DFT results

| Crystal | Functional | Remark | Result |
|---|---|---|---|
| InxAl1−xP (x = 0.9375)/InxGa1−xP (x = 0.8125) interface (substrate: InP(001)) | HSE06+SOC | - | ΔE_c (In0.8125Ga0.1875P relative to In0.9375Al0.0625P) -0.023 eV; ΔE_v (In0.9375Al0.0625P relative to In0.8125Ga0.1875P) -0.092 eV; calculated band gap E_g of In0.9375Al0.0625P 1.483 eV; calculated band gap E_g of In0.8125Ga0.1875P 1.368 eV |
| InAs/InAs1−xPx (x = 0.625) interface (substrate: InAs0.625P0.375(001)) | HSE06+SOC | - | ΔE_c (InAs0.375P0.625 relative to InAs) 0.291 eV; ΔE_v (InAs relative to InAs0.375P0.625) 0.260 eV; calculated band gap E_g of InAs 0.312 eV; calculated band gap E_g of InAs0.375P0.625 0.864 eV |
| InP/In0.6875Al0.3125As0.5625P0.4375 interface (substrate: InP(001)) | HSE06+SOC | - | ΔE_c (In0.6875Al0.3125As0.5625P0.4375 relative to InP) 0.156 eV; ΔE_v (InP relative to In0.6875Al0.3125As0.5625P0.4375) -0.144 eV; calculated band gap E_g of InP 1.384 eV; calculated band gap E_g of In0.6875Al0.3125As0.5625P0.4375 1.395 eV |
| SrSnxGe1−xO3 (x = 0.25)/LaxBi1−xGaO3 (x = 0.5) interface (substrate: SrTiO3(001)) | a dielectric-dependent hybrid+SOC | this method failed a lab check: barrier for electrons | ΔE_c (La0.5Bi0.5GaO3 relative to SrSn0.25Ge0.75O3) 1.806 eV |